Computed values

formula, space group, functional, formation energy [eV/atom]
hexagonal NiTa3S6, P63/mcm, DFT (r2SCAN), -1.15